DFT results

trigonal Al2B3N6Sc (space group P31m, trigonal)
functional: vdW-DF3-opt2
remark: doubtful: the cell and its end members may not have kept one structure
energy of mixing ΔE_mix (reference states: AlBN2 and ScBN2, both in space group P3m1): 10.38 meV/atom